Computed values

hybrid DFT (HSE06) run on an As dangling bond (backed by one Al, one Ga and one In) with Se in place of the As near the interface of Al2O3 on As-terminated In0.5Ga0.5As(001), 0.8 Å into the In0.5Ga0.5As from interface 2, the lower As-terminated (001) face of In0.5Ga0.5As against Al2O3 (remark: one site in one model; the defect moves or rebonds away from this site; not checked against measurements) finished: passivation reaction energy (negative if exothermic) exchanging atoms with trigonal Se and grey As (Fermi level at mid-gap of In0.5Ga0.5As) = -0.93 eV